DFT results

## ZrFe<sub>4</sub>As<sub>2</sub> (P4<sub>2</sub>/mnm, no. 136)
DFT (PBEsol) results
net magnetic moment: 0.8 μB/atom